With HSE06 hybrid DFT, we obtain for a complex of a substitutional germanium impurity at the zirconium site and a substitutional chlorine impurity at the oxygen site in monoclinic ZrO2 (most stable configuration of each charge state) (remark: not checked against measurements) an Ω_rel for q = -1 with EF at the valence-band maximum of 11.2 Å3, a relaxation volume of the defect with charge -1, electron chemical potential at the CBM of 11.8 Å3, a biaxial strain coefficient of the formation energy ((001) plane, tensile strain positive) in charge state -1, Fermi energy at the valence-band maximum of -288 meV/% and a dE^f/dε under [100] uniaxial tension, charge state -1, EF = EV of -63 meV/%. Calculations on ferroelectric orthorhombic (Pca2_1) Hf0.5Zr0.5O2(001) sandwiched between RuAl(110) electrodes under short-circuit conditions (8 cation planes thick, ordered alloy, CsCl-type RuAl strained to fit the film, abrupt single-domain model, polarization counted from cubic fluorite, with 1/2 O removed and 1/2 N added for each outermost cation at its top interface, polarized toward the top interface, at the interface that the polarization points away from) with r2SCAN+rVV10 (remark: not checked against measurements) yield a number of contacts per unit area between film Zr and electrode Al atoms of 2.5 per nm², a minimum d(Zr–Al) across the interface (film Zr, electrode Al) of 2.94 Å, an avg. contact length, film Zr to electrode Al of 2.97 Å, a number of contacts per unit area between film Hf and electrode Al atoms of 5.0 per nm², a minimum d(Hf–Al) across the interface (film Hf, electrode Al) of 3.07 Å and an avg. contact length, film Hf to electrode Al of 3.24 Å. Calculations on an O atom (bonded to 2 Ga and 1 Zn; 3.18 Å from the defect) at an O vacancy (charge +2; the missing O was bonded to 3 Ga; nearest metals Ga at 1.8 Å, Ga at 1.8 Å, Ga at 2.3 Å, Zn at 3.3 Å and Zn at 3.4 Å) in amorphous Ga-Zn oxide (Ga:Zn = 1:1) with r2SCAN meta-GGA (remark: not checked against measurements; a learned potential made the glass; includes a lasting rearrangement of the glass; without the cell's charged background, about 0.2 eV higher per unit of positive charge; with the core hole its sign may differ) yield an initial-state O 1s core-level shift (CLS) from the mean O binding energy in the defect-free film of 0.41 eV and an O 1s binding energy shift without final-state effects, relative to the same atom in the absence of the defect of -0.03 eV. With HSE06 on r2SCAN+rVV10 geometries, we obtain for monoclinic (P21/c) Hf0.5Zr0.5O2 with Lu on 6.25% of the cation sites and compensating vacancies on 1.56% of the O sites (clamped to the polar phase's (111) plane at +2% biaxial strain, in its own lowest orientation, one quasi-random Hf15Zr15Lu2O63 cell) (remark: not checked against measurements) a highest occupied electronic level measured from that of the polar Pca2_1 film, with energies lined up at the anions of -0.19 eV and a conduction-band-minimum shift from the polar Pca21 film's value, anion-aligned of -0.12 eV. Calculations on the exchange reaction GeCl2(CH3)2(g) + Al(CH3)3(g) → GeCl(CH3)3(g) + Al(CH3)2Cl(g) with ωB97X-D3(BJ) yield a d(Ge–C) of the new bond in the first product of 1.94 Å, a Mayer bond order of the first product's new germanium–carbon bond of 1.07, a Hirshfeld partial charge on the Ge atom of the first product of 0.42 e, a distance between the newly bonded Al and Cl atoms in the second product of 2.11 Å, a Mayer bond order of the new Al-Cl bond in the second product of 1.14 and a q_Hirshfeld(Al) in product 2 of 0.58 e. With DD-PBE0 on HSE06 geometries, we obtain for a complex of a vacancy on the oxygen sublattice and a substitutional tungsten impurity at the hafnium site in monoclinic HfO2 (P2_1/c) (q = +1, S = 1/2, 4-fold coordinated O site with a mean Hf–O distance of 2.20 Å, approximate C1 symmetry) a total spin population on the Hf atoms of -0.03 electrons, a total spin population on the O atoms of 0.19 electrons and a total spin population on the W atoms of 0.84 electrons. Calculations on Re on Si's site in β-Si3N4 (P63/m) (charge +2, spin 1/2, about Cs symmetry, nucleus: N with 2 Si at 1.77 to 1.79 Å and 1 Re at 1.85 Å, 1.85 Å from the atom with the most spin) with PBEsol on HSE06 geometries yield an isotropic ¹⁴N hfcc of -3.02 MHz, a ¹⁴N anisotropic hyperfine constant b (A∥ = a + 2b) of 2.09 MHz, an e²Qq/h (¹⁴N) of 0.68 MHz and a Voronoi spin population of the atom of 0.034 electrons. Calculations on a complex of a vacancy on the oxygen sublattice and a substitutional yttrium impurity at the aluminum site in corundum (Al2O3) (charge +1, spin 1/2, about C1 symmetry, nucleus: Y with 9 O at 2.07 to 3.04 Å, part of the defect, 3.06 Å from the atom with the most spin) with HSE06 hybrid DFT (remark: the isotropic part lacks core polarization) yield a ⁸⁹Y isotropic hyperfine coupling constant of -140 MHz and a ⁸⁹Y dipolar hyperfine coupling constant T (A∥ = A_iso + 2T) of -12.4 MHz. Calculations on gaseous SbF5 (name: antimony pentafluoride) with binary-encounter-Bethe (BEB) theory on Hartree-Fock orbitals with an ωB97M-V threshold (remark: not checked against measurements; its ionization threshold is unsure) yield an electron-impact ionisation rate coefficient for Maxwellian electrons at kT = 2 eV of 7.1e-18 m³/s, an electron-impact ionisation rate coefficient for Maxwellian electrons at kT = 3 eV of 1.6e-16 m³/s and an electron-impact ionisation rate coefficient for Maxwellian electrons at kT = 5 eV of 2.5e-15 m³/s. Calculations on the etch step (*O)SiF3 + ClF3(g) → *OClF2 + SiF4(g) (ClF3 breaking the last Si-O back bond; once the site has reacted with 1 HF) on amorphous SiO2 with 4.1 × 10¹⁴ F atoms/cm² (scission of the 1.61 Å bond at the Si with starting bonds Si-F 1.56, 1.57, 1.57 Å and Si-O 1.61 Å, in-plane cell area 1.45 nm²) with r2SCAN+rVV10 (remark: one edge is a state of the slab's back; one patch of a glass that a learned potential made; one site of one small amorphous model; the surface is metastable, as it has a lower form) yield an E_HOMO of the reacted slab (E_vac = 0, any gas product removed) of -8.52 eV. With HSE06 hybrid DFT, we obtain for a substitutional selenium impurity at the antimony site in ordered AlSb0.125As0.875 (F-43m) (atomically ordered alloy) a distance between Se and its nearest neighbor Al in the +1 charge state of 2.54 Å and a displacement of Se from the lattice site in charge state +1 of 0.01 Å. With r2SCAN meta-GGA, we obtain for ZnS (P63mc) (wurtzite structure, in tension along [10-10], other stresses relaxed) (remark: this method missed its lab check) a tensile σ_ideal (first true-stress peak) of 12.2 GPa and a σ_ideal/E of 0.128. With r2SCAN with HSE06 band edges, we obtain for a substitutional iridium impurity at the cerium site in ceria (CeO2) (Fm-3m) (remark: spin-orbit coupling matters here, and is left out; less sure for a partly filled d or f shell; r2SCAN misplaces the host's 4f levels; the host's gap may be too narrow) a charge-state transition level (-1/-3) referenced to the VBM of 2.60 eV and a charge-state transition level (-1/-3) under the CBM of 1.03 eV. Calculations on the gas-phase ligand exchange Pt(acac)2 + AlI3 → Pt(acac)I + Al(acac)I2 (acac: acetylacetonate) with PBE0-D3(BJ)//ωB97X-D3(BJ) (remark: not checked against measurements) yield a heat of reaction ΔH at 298 K of -55.0 kJ mol⁻¹. With PBEsol on HSE06 geometries, we obtain for an O vacancy (charge 0; 2.9 Å into the amorphous HfO2 from the SiO2/HfO2 interface nearest the channel's upper face; nearest its centre are Hf at 2.1 Å, Hf at 2.1 Å and Hf at 2.2 Å) in a stack of HfO2 on SiO2/Si(110) (remark: atoms' shifts narrowly missed their lab check; one small model of the interface) a defect-induced initial-state O 1s core-level shift for one atom 3.5 Å from the defect center of -0.07 eV, a defect-induced initial-state Hf 4f core-level shift for one atom 3.7 Å from the defect center of -0.03 eV, a defect-induced initial-state O 1s core-level shift for one atom 3.7 Å from the defect center of -0.04 eV and a defect-induced initial-state O 1s core-level shift for one atom 3.8 Å from the defect center of -0.06 eV. Calculations on the reaction Si2H6* → SiH3SiH2* + H* on Co/Si-terminated CoSi(100) precovered with 3.4 CO per nm² (1.17 nm² cell) with optB88-vdW//rev-vdW-DF2 (remark: the same calculation in rev-vdW-DF2 missed its lab check on clean surfaces' barriers; it may split as it lands; no saddle was found on the path) yield a barrier along the proposed path, relative to the adsorbed reactant of 0.04 eV. With RPBE ΔSCF on r2SCAN+rVV10 geometries, we obtain for an O atom (bonded to C, and to Pd of the surface; accepting an H bond from O) of intact adsorbed acetylacetone (enol) on bare Pd(111) (coverage 0.95 per nm²) (remark: its lab check passed, but had no case like this) an O 1s binding energy (referenced to the Fermi level, calibrated to one measured line) of 530.28 eV. Calculations on a Zn atom (bonded to 4 O at 1.99 to 2.10 Å) in amorphous indium zinc oxide with an atomic In:Zn ratio of 1:2 (non-defective cell, melt-quench realization 4) with r2SCAN with semicore states (remark: such values missed their lab check; a learned potential made the glass) yield a C_Q(⁶⁷Zn) of 22.1 MHz. With r2SCAN ΔSCF, we obtain for a Zn atom (neighbours O at 1.98, 2.00, 2.17 and 2.18 Å; H at 1.67 Å; nearest metal Zn at 2.64 Å; 1.67 Å from the defect) at an O vacancy with one H 2.6 Å away (charge -1; as H on metal; the missing O was bonded to 3 In and 1 Zn; the metals nearest to the vacant site are In at 1.8 Å, Zn at 2.3 Å, In at 2.3 Å, In at 2.6 Å and Zn at 2.8 Å) in amorphous In-Ga-Zn-O (In:Ga:Zn = 2:1:3) (remark: not checked against measurements; a learned potential made the glass; it may ionize in a larger cell; metals trap two of the electrons, and in HSE06 such forms are almost never as stable as charge +1; without the cell's charged background, about 0.2 eV higher per unit of positive charge) a ΔBE(Zn 2p) relative to the Zn mean in the defect-free film of -0.06 eV. Calculations on a surface Ta atom (bonded to 4 N, and to Cl of the adsorbate; 0.7 Å below the adsorbate-free surface's top heavy atom) beside reacted SiCl2 (split into ClSi (on N and Ta) and Cl (on Ta)) on clean, distorted cubic TaN(100) surface (adsorption density 0.65 nm⁻²) with PBEsol ΔSCF on r2SCAN+rVV10 geometries (remark: its lab check passed, but had no case like this; the thin slab distorts; the surface is metastable, as it has a lower form; includes a rearrangement of the slab; the slab is probably too thin, so it may be 0.4 eV off; other products may be lower) yield a Ta 4f7/2 binding energy shift relative to the substrate peak of -0.66 eV. Calculations on a substitutional cobalt impurity at the titanium site in antiferrodistortive SrTiO3 (charge -1, spin 2, about C1 symmetry, nucleus: O with 1 Ti at 1.87 Å, 1 Co at 2.01 Å and 4 Sr at 2.68 to 2.80 Å, 2.01 Å from the atom with the most spin, mean of 4 alike) with DD-PBE0 on HSE06 geometries (remark: the ground state is unsure; some of the distortion may be the host's own) yield a ¹⁷O isotropic hyperfine coupling constant of -15.5 MHz, an anisotropic part b of the ¹⁷O hyperfine interaction (A∥ = a_iso + 2b) of -3.24 MHz, a ¹⁷O nuclear quadrupole coupling e²Qq/h of -1.72 MHz and a Voronoi spin population of the atom of 0.085 electrons. Calculations on interstitial O in amorphous In-Ga-Zn oxide (In:Ga:Zn = 2:1:1) (at a site where it rests at charge 0 as a peroxide ion, with O bonded to In at 2.12 Å, In at 2.22 Å, and O bonded to Zn at 2.01 Å, In at 2.16 Å) with DD-PBE0 (remark: a learned potential made the glass; not checked against measurements, and a related check on crystals missed; a single hole may be bound too weakly; one site in one model) yield a charge-state transition level (0/-1) under the CBM of 0.31 eV, a charge-state transition level (-1/-2) under the CBM of 1.12 eV and a charge-state transition level (-1/-2) referenced to the VBM of 1.99 eV. With PBEsol (partly with r2SCAN force constants) + Boltzmann transport (3- and 4-phonon and isotope scattering), we obtain for ZnInGaO4 (R3m) (ordered structure model) (remark: not checked against measurements; the real, disordered material conducts heat much less well) a κL ∥ c at 300 K of 16.7 W/m-K. With r2SCAN+rVV10, we obtain for a C atom (in C2H6N; bonded to 3 H and N; one of 2 alike) of reacted Sn(NMe2)4 (split into C6H18N3Sn (on Cu) and C2H6N (on Cu)) on bare Cu(100) (coverage 0.99 per nm²) (remark: other products may be lower) a bond length d(C-H) of 1.10 Å, a bond length d(C-N) of 1.46 Å and a vertical distance above the highest heavy atom of the adsorbate-free surface of 2.6 Å.